Calculated properties

compound  space group  theory  calculated minimum direct energy gap less the fundamental gap with the dielectric-dependent range-separated hybrid DD-RSH-CAM [eV]
CuCd2GaTe4  I-42m, no. 121  DD-RSH-CAM with spin-orbit coupling  0.00
SnB4O7  Pmn2_1, no. 31  DD-RSH-CAM with spin-orbit coupling  0.66
Ga2AlAsTe3  P1, no. 1  DD-RSH-CAM with spin-orbit coupling  0.14
Sr3Al2O6  C2/c, no. 15  DD-RSH-CAM with spin-orbit coupling  0.01
ZnSc2O4  Fd-3m, no. 227  DD-RSH-CAM with spin-orbit coupling  0.00
dolomite-type MgSn(BO3)2  -  DD-RSH-CAM with spin-orbit coupling  0.08
pirquitasite (Ag2ZnSnS4)  I-4, no. 82  DD-RSH-CAM with spin-orbit coupling  0.00
davemaoite (CaSiO3)  Pm-3m, no. 221  DD-RSH-CAM  1.07
Mg2Sn2Sb3P  C2, no. 5  DD-RSH-CAM with spin-orbit coupling  0.00
MoTeSe  P-3m1, no. 164  DD-RSH-CAM with spin-orbit coupling  0.61
ordered CdTe0.8Se0.2  I-4, no. 82  DD-RSH-CAM with spin-orbit coupling  0.00
layered perovskite Sr2Nb2O7  Cmc2_1, no. 36  DD-RSH-CAM with spin-orbit coupling  0.22
SbAs3Se6  P21/m  DD-RSH-CAM with spin-orbit coupling  0.14
Mg2ZnS3  Cmc2_1, no. 36  DD-RSH-CAM with spin-orbit coupling  0.00
AgCd2InS4  Pmn2_1, no. 31  DD-RSH-CAM with spin-orbit coupling  0.00
NaInSi2O6 pyroxene  -  DD-RSH-CAM with spin-orbit coupling  0.15
Sc2Ti2O7  C2/m, no. 12  DD-RSH-CAM  0.11
TlCdHfF7  Cmcm  DD-RSH-CAM with spin-orbit coupling  0.00
antifluorite Li2O  -  DD-RSH-CAM  0.43
HfS3  P2_1/m, no. 11  DD-RSH-CAM with spin-orbit coupling  0.04
CdMoTeO6  P-42_1m, no. 113  DD-RSH-CAM with spin-orbit coupling  0.12
AgZn2GaSe4  I-42m, no. 121  DD-RSH-CAM with spin-orbit coupling  0.00
GeSeS  P2_1/c, no. 14  DD-RSH-CAM with spin-orbit coupling  0.34
YTa3O9  P21/m  DD-RSH-CAM with spin-orbit coupling  0.16
Ga2AlAsSe3  P1  DD-RSH-CAM with spin-orbit coupling  0.02
BaCu2O2  I4_1/amd, no. 141  DD-RSH-CAM with spin-orbit coupling  0.00
Ga2TeS2  I4_1md, no. 109  DD-RSH-CAM with spin-orbit coupling  0.07
Mg2ZnO3  Immm  DD-RSH-CAM with spin-orbit coupling  0.41
Mg2Al2Se5  P-3m1  DD-RSH-CAM with spin-orbit coupling  0.00
YWN3  C2/c, no. 15  DD-RSH-CAM with spin-orbit coupling  0.16
BaZnSiO4  P63  DD-RSH-CAM with spin-orbit coupling  0.04
defect stannite ZnGa2Se4  -  DD-RSH-CAM with spin-orbit coupling  0.00